With PBEsol, we obtain for monoclinic Sr4PtPd in C2/m (in the Ba4PtPd lattice) an average nearest-neighbor distance of 3.016 Å and an average of the 3 shortest interatomic distances from the Sr site of 3.036 Å. Calculations on HfSb2 in P4/nmm (+2.25% shear strain between [110] and [001]) with r2SCAN yield an average nearest-neighbor distance of 2.966 Å, a distance from hafnium to the closest atom in its first coordination shell of 2.998 Å and a maximum first-shell bond length around hafnium of 3.094 Å.